compound  space group  system  method  result
AuLiGa  F-43m  -  DFT (PBEsol)  min. optical phonon freq. at Γ (imag. as negative) 144.2 1/cm
MgCdPb2O4  Pm  +5.4% [001]/[010] shear strain  DFT (PBE)  min. optical phonon freq. at Γ (imag. as negative) 45.93 1/cm; average high-frequency dielectric constant 4.772; n_avg (long-wavelength limit, mean over directions) 2.184
NbTa2O6  P-3m1  -  CHGNet 0.3.0 (machine-learned potential)  min. optical phonon freq. at Γ (imag. as negative) 86.38 1/cm
CdZnHg2Te4  P-42m  +1% strain applied along the [001] axis  Stillinger-Weber (force field)  min. optical phonon freq. at Γ (imag. as negative) 56.12 1/cm
Gd2MnFeSi2  P-4m2  -  SevenNet-l3i5 (machine-learned potential)  min. optical phonon freq. at Γ (imag. as negative) 98.50 1/cm
wurtzite aluminum antimonide  P6_3mc  -  TPSS  min. optical phonon freq. at Γ (imag. as negative) 47.02 1/cm
SnPbSe2  R-3m  -3.6% biaxial (10-10) strain at constant perpendicular cell length  PET-MAD-S 1.6 (machine-learned potential)  min. optical phonon freq. at Γ (imag. as negative) 50.90 1/cm
SrBaHf2O6  P4/mmm  +1.6% biaxial (110) strain at constant perpendicular cell length  CHGNet 0.3.0 (machine-learned potential)  min. optical phonon freq. at Γ (imag. as negative) 30.99 1/cm
ordered Cd0.25Hg0.75Se  P-43m  -1% (001) biaxial strain  DFT (PBEsol)  min. optical phonon freq. at Γ (imag. as negative) 15.57 1/cm
silicon dioxide  Imma  +1.6% biaxial (100) strain at constant perpendicular cell length  DFT (PBE)  min. optical phonon freq. at Γ (imag. as negative) 66.13 1/cm
CuAu-ordered copper indium diselenide  -  -  optB88-vdW  min. optical phonon freq. at Γ (imag. as negative) 50.15 1/cm
MoAg  Cmmm  -  DFT (PBEsol)  min. optical phonon freq. at Γ (imag. as negative) 82.68 1/cm
CrB  Cmcm  +1% uniaxial strain along [010]  DFT (PBEsol)  min. optical phonon freq. at Γ (imag. as negative) 281.1 1/cm
TiSi  Cmmm  -1.5% biaxial strain in the (001) plane  DFT (PBE)  min. optical phonon freq. at Γ (imag. as negative) 135.0 1/cm
ZrTi3Si2Ge2  Pmm2  -  PET-OMAD-S (machine-learned potential)  min. optical phonon freq. at Γ (imag. as negative) 52.26 1/cm
K2TaNbS6  Fm-3m  -  SevenNet-0 (machine-learned potential)  min. optical phonon freq. at Γ (imag. as negative) -164.5 1/cm